Calculated properties

We ran r2SCAN+rVV10 on KNbOBr$_4$ (space group C2, No. 5) and found that its ΔH$_f$ is -1.7 eV atom⁻¹.
We ran DFT-r2SCAN on YCoNiB$_2$ (space group I$\bar{4}$m2, No. 119) and found that its ΔH$_f$ is -0.5 eV atom⁻¹.
When Ac2MgTiO6 (space group P21/m) is calculated with DFT-r2SCAN, the ΔH$_f$ is -3.5 eV atom⁻¹.
When Sc$_2$ZrO$_5$ (space group P$\bar{1}$, No. 2) is calculated with DFT-r2SCAN, the ΔH$_f$ is -3.8 eV atom⁻¹.